NaCdInBi2 (space group P2/m), (101) surface by r2SCAN+rVV10 -> vacuum work function 3.72 eV
eta-Fe$_{5}$Si$_{3}$(10$\bar{1}$0) by r2SCAN meta-GGA -> vacuum work function 4.88 eV
V8GaC4 (space group C2/m), (001) surface by r2SCAN meta-GGA -> vacuum work function 4.12 eV
antiperovskite Fe$_{3}$PtN(111) by r2SCAN meta-GGA -> vacuum work function 5.30 eV
Co2MnAl (space group Fm-3m), (210) surface by r2SCAN meta-GGA -> vacuum work function 4.34 eV
orthorhombic cobalt ditelluride(120) (space group #58) by r2SCAN+D4 -> vacuum work function 4.86 eV
tetragonal Ba$_{2}$Bi(112) (space group #139) by r2SCAN+rVV10 -> vacuum work function 2.49 eV
ZrReSi (space group P4/nmm), (111) surface by r2SCAN meta-GGA -> vacuum work function 4.42 eV
La3MnN5 (space group I4/mcm), (111) surface by r2SCAN meta-GGA -> vacuum work function 2.75 eV
tetragonal MnCu$_{2}$(103) (space group #139) by r2SCAN meta-GGA -> vacuum work function 4.36 eV
tetragonal CoZn(101) (space group #123) by r2SCAN meta-GGA -> vacuum work function 4.77 eV
CaScO2 (space group R-3m), (01-12) surface by r2SCAN meta-GGA -> vacuum work function 3.45 eV
monoclinic Pd$_{8}$AuAl$_{2}$(010) (space group #12) by r2SCAN meta-GGA -> vacuum work function 4.80 eV
Sc3CoAs2 (space group Pnma), (100) surface, no spin by r2SCAN meta-GGA -> vacuum work function 3.78 eV
tetragonal MnFe$_{3}$N$_{4}$(102) (space group #121) by r2SCAN meta-GGA -> vacuum work function 4.50 eV
CuCr2S4 (space group Fd-3m), (310) surface by r2SCAN meta-GGA -> vacuum work function 5.75 eV